DFT results

When LuOI (#129) is calculated with r2SCAN, the calculated band gap is 3.7 eV. Experiment gives Sc2O2S (P63/mmc) a formation enthalpy of -1828 kJ/mol (hexagonal, 298 K). When Sc2O2S (#194) is calculated with PBE, the formation energy is -3.0 eV per atom.